DFT results

With rev-vdW-DF2, we obtain for a (10-11) film of W3Te4 (about 14 Å thick, with S for the outermost Te) a work function Φ of 4.96 eV.
With GGA-PBEsol, we obtain for a (100) film of RuCuAl4 (about 12 Å thick, with Ni for the outermost Al) a work function Φ of 4.84 eV.
With vdW-DF3-opt2, we obtain for the (001) surface of Ti8Al in I4/mmm (7.9 Å film) a work function Φ of 4.16 eV.
Calculations on a (101̄0)-oriented surface of CoAl₅ in P3̄m1, No. 164 (thickness t = 4.9 Å) with LDA+SOC yield a work function Φ of 4.39 eV.
Calculations on a (001)-oriented surface of Nb₈Pd in Fmmm, No. 69 (thickness t = 13.7 Å) with r²SCAN yield a work function Φ of 4.57 eV.
Calculations on the (001) surface of AuSnSb in P213 (10.0 Å film) with GGA-PBEsol yield a work function Φ of 4.31 eV.
Calculations on the (110) surface of TiMo3 in Fm-3m (4.4 Å film) with HSE yield a work function Φ of 4.56 eV.
Calculations on a (0001)-oriented surface of Ti₄Ir₂Co in R3̄m, No. 166 (thickness t = 13.8 Å) with HSE yield a work function Φ of 3.13 eV.